PBEsol on HSE06 geometries gives a Ta dopant on an Al site in w-AlN (charge 0, spin 1, about C3v symmetry, nucleus: Ta with 5 N at 2.04 to 2.65 Å, part of the defect and with the most spin) (remark: transition-metal guests' couplings missed their lab check; much of the isotropic part may be the PAW potential's error; the PAW potential made test molecules' isotropic parts too large; the orbital term is left out, and may be large; the isotropic part lacks core polarization) an isotropic part a_iso of the ¹⁸¹Ta hyperfine tensor of -195 MHz.
PBEsol on HSE06 geometries predicts that an Y dopant on a Zr site in zircon (O4SiZr) (charge 0, spin 1/2, about C1 symmetry, nucleus: O with 1 Si at 1.66 Å and 2 Zr at 2.13 to 2.83 Å, with the most spin) (remark: the defect's images may have set the spin's place) has a ¹⁷O hyperfine coupling (Axx + Ayy + Azz)/3 of -28.4 MHz, an electron–nuclear dipolar coupling constant T for ¹⁷O (A∥ = A_iso + 2T) of -61.0 MHz, an eQV_zz/h at the ¹⁷O nucleus of -5.69 MHz and a N↑ − N↓ in the atom's Voronoi cell of 0.391 electrons.
B2GP-PLYP-D3(BJ)//ωB97X-D3(BJ) predicts that the gas-phase dissociative electron attachment e⁻ + MgCp(vinyl) → MgCp⁻ + C2H3 (remark: not checked against measurements) has a thermochemical reaction threshold ΔE(0 K) of 2.14 eV.
hybrid DFT (HSE06) gives N on O's site in MgO in Fm-3m (net spin 1 μB at charge +4 and 0 μB at charge +3) (remark: it has rearranged away from the named sites; an unsure charge correction; such energies were too low in their lab check) a vertical photoluminescence energy for electron capture at charge +4 of 4.65 eV and a vertical optical ionization energy, hole to the valence band, initial charge state +4 of 1.89 eV.
DD-r2SCAN gives a complex of a native O interstitial and a Hf dopant on an In site in bixbyite In2O3 (energetically preferred configuration in each charge state) (remark: the pair may not be bound; the supercell may bias an open shell's anisotropy; not checked against measurements) a min. slope of formation energy vs. (001) biaxial tensile strain across orientational variants of the defect, q = +2, EF = VBM of -130 meV/%, an upper bound over defect orientations of the formation energy change per unit tensile biaxial strain in the (001) plane, charge +2, Fermi level at VBM of -76 meV/%, a minimum ∂E_form/∂ε over orientations, uniaxial tension along [110] with lateral relaxation, charge state +2, Fermi level at Ev of -73 meV/% and a max ∂E_form/∂ε for [110] uniaxial stress, tension positive, maximum taken over orientations, charge state q = +2, εF = VBM of -14 meV/%.
DFT (r2SCAN) predicts that Mn-for-Si substitution at the commensurate tetragonal MoSi2(110)/β-Si3N4(0001) interface (one solute atom per 0.53 nm², with Si3N4 strained 3.1% and 2.8% to fit a 3:1 surface-cell match at 29.9° rotation) (remark: this method missed its lab check; an idealized interface, with no sites tried inside the Si3N4; the fracture surfaces are metastable; includes a transfer of charge that parted faces wouldn't have) has a ΔW_sep per solute atom (Rice-Wang), solute on the Si3N4 fracture surface, negative for embrittlement of -0.17 eV and a ΔW_sep (solute on the Si3N4 fracture surface) of -0.05 J m-2.
DFT (PBEsol) gives Ru substitution for W at the (112)[1-10] symmetric tilt GB in C11b-type WSi2 (areal solute density 1/0.82 nm⁻²) (remark: not checked against measurements) a solute binding energy at the most stable site relative to a substitutional site in bulk WSi2, negative if bound of -0.37 eV.
PBEsol with spin-orbit coupling predicts that an NbOI2-type monolayer of HfOCl2 (relaxed from a polar start) (remark: not checked against measurements; it has no polar well) has a zone-center VBM energy with the top-side vacuum level set to zero of -6.908 eV and a zone-center conduction-band minimum (CBM) measured from the upper-surface vacuum level of -4.540 eV.